formula	symmetry	theory	remark	m$_e$* [mₑ]
cubic BaLu$_2$O$_4$	Fd-3m, no. 227	DFT (r2SCAN)	-	0.41
tetragonal BeAg₂SiS₄	I4̄	TASK	-	0.41
tetragonal AgCuAl$_2$Te$_4$	I-42m, no. 121	DFT (PBEsol)	-	0.09
hexagonal Al$_3$Y$_2$GaN$_6$	P-6m2, no. 187	SCAN	-	0.22
Cd4HgSTe4	R3m	DFT (r2SCAN)	-	0.06
orthorhombic GaAl$_3$P$_3$Sb	Pmm2, no. 25	r2SCAN+D4	doubtful	0.30
orthorhombic ScAlO$_3$	Pmn2$_1$, no. 31	DFT (r2SCAN)	-	0.58
monoclinic BiSbTe$_2$S	P2/m, no. 10	MGGAC	-	0.15
monoclinic GaAlB$_2$N$_4$	Cm, no. 8	DFT (PBEsol)	-	0.74
rhombohedral B$_7$P$_2$As$_3$Sb$_2$	R3m, no. 160	GFN1-xTB (tight binding)	-	0.41
orthorhombic SrCaCl$_4$	Cmmm, no. 65	DFT (PBEsol)	-	0.52
InBr2I	P63/mmc	AM05	-	0.73
monoclinic ScGa$_2$AlN$_4$	P2/m, no. 10	DFT (PBEsol)	-	0.29
rhombohedral ZnGeN$_2$	R-3m, no. 166	DFT (PBEsol)	-	0.43
rhombohedral Li$_4$SrAs$_2$	R-3m, no. 166	MN15-L	-	0.44
monoclinic Mg$_2$TaN$_3$	C2/c, no. 15	hybrid DFT (HSE06)	-	0.58
monoclinic BaSr$_3$Te$_2$Br$_4$	Pm, no. 6	HSE06+D3(BJ)	doubtful	0.56
triclinic MgPb$_3$Ga$_4$O$_{10}$	P1, no. 1	MS-B86bl	doubtful	0.99
triclinic Sb$_3$AsNb$_4$O$_{16}$	P1, no. 1	DFT (PBEsol)	doubtful	1.55
tetragonal Mg$_2$AgInTe$_4$	I-42m, no. 121	DFT (PBEsol)	-	0.11
monoclinic PbCd$_2$ZnSe$_4$	Pm, no. 6	DFT (PBEsol)	-	0.28
CdHg2Zn2Te5	Imm2	DFT (r2SCAN)	-	0.05
monoclinic LaAlSeS	Pm, no. 6	DFT (r2SCAN)	-	0.46
monoclinic Cs$_3$Bi$_3$Te$_2$SSe$_3$	Cm, no. 8	r2SCAN+rVV10	-	0.20
tetragonal GaAl$_2$As$_2$Sb	I-4m2, no. 119	TASK	-	0.21
tetragonal Rb$_3$AuI$_2$	I4/mmm, no. 139	rev-vdW-DF2	-	0.58
orthorhombic LaGeN$_2$F	Cmcm, no. 63	hybrid DFT (HSE06)	-	0.62
rhombohedral LiCdTeI	R3m, no. 160	DFT (LDA)	-	0.13
Be4SeO3	P-43m	r2SCAN+D4	-	0.44
MgScIrGe	F-43m	DFT (r2SCAN)	-	0.25
tetragonal LuScV$_2$O$_8$	I-4m2, no. 119	HISS	-	1.06
Cs2TeBr3Cl3	Cm	BLYP	-	0.77